First-principles data

Calculations on wurtzite Si$_{0.5}$Ge$_{0.5}$ (+4.5% biaxial strain in the (0001) plane) with PET-OMAD-S (machine-learned potential) yield an energy relative to the unstrained cell of 42.86 meV/atom and a mean in-plane stress, positive in tension of 6.642 GPa.
With rigid-ion Morse (force field), we obtain for zirconium germanate (Cmmm) (+3% uniaxial strain along [100], other dimensions held) an energy relative to the unstrained cell of 14.45 meV/atom and a uniaxial stress, positive in tension of 13.29 GPa.
With MACE-MPA-0 (machine-learned potential), we obtain for B2 IrAl (-2% uniaxial strain along [111]) an energy relative to the unstrained cell of 6.402 meV/atom and a uniaxial stress, positive in tension of -7.783 GPa.
With rVV10, we obtain for ordered W$_{0.5}$Mo$_{0.5}$Te$_{2}$ (Pmma) (+0.5% uniaxial strain along [001]) an energy relative to the unstrained cell of 0.223 meV/atom and a uniaxial stress, positive in tension of 0.531 GPa.
Calculations on rutile tin dioxide (P4$_{2}$/mnm) (+2% biaxial strain in the (001) plane) with PBE+D3 yield an energy relative to the unstrained cell of 7.677 meV/atom and a mean in-plane stress, positive in tension of 4.695 GPa.
Calculations on HfTi$_{2}$Si$_{2}$ (I4/mmm) (+1.2% biaxial strain in the (110) plane) with PET-OMat-S (machine-learned potential) yield an energy relative to the unstrained cell of 4.128 meV/atom and a mean in-plane stress, positive in tension of 3.161 GPa.
With MACE-MPA-0 (machine-learned potential), we obtain for Y$_{2}$Ni$_{3}$PCl (R3m) (-2% uniaxial strain along [0001]) (remark: doubtful: it relaxed to a cell whose proportions differ from the given one's by over 8%) an energy relative to the unstrained cell of 0.769 meV/atom and a uniaxial stress, positive in tension of -0.741 GPa.
Calculations on BiIn$_{2}$SbTe$_{6}$ (R3m) (+2% biaxial strain in the (001) plane, other dimensions held) with PBE+D3(BJ) yield an energy relative to the unstrained cell of 7.172 meV/atom and a mean in-plane stress, positive in tension of 1.753 GPa.
Calculations on Mg$_{2}$PBr (P3m1) (-1.2% biaxial strain in the (0001) plane) with SevenNet-l3i5 (machine-learned potential) yield an energy relative to the unstrained cell of 2.498 meV/atom and a mean in-plane stress, positive in tension of -1.458 GPa.
Calculations on ordered W$_{0.5}$Mo$_{0.5}$N (Imm2) (+2.4% uniaxial strain along [010]) with MACE-MPA-0 (machine-learned potential) yield an energy relative to the unstrained cell of 14.33 meV/atom and a uniaxial stress, positive in tension of 19.26 GPa.
Calculations on ordered W$_{0.5}$Mo$_{0.5}$Se$_{2}$ (P$\bar{6}$m2) (-2.25% uniaxial strain along [0001], other dimensions held) with GFN1-xTB (tight binding) yield an energy relative to the unstrained cell of 2.720 meV/atom and a uniaxial stress, positive in tension of -2.161 GPa.
With PBEsol, we obtain for Ba$_{2}$SnTiO$_{6}$ (Amm2) (-1.5% uniaxial strain along [010]) an energy relative to the unstrained cell of 2.353 meV/atom and a uniaxial stress, positive in tension of -3.521 GPa.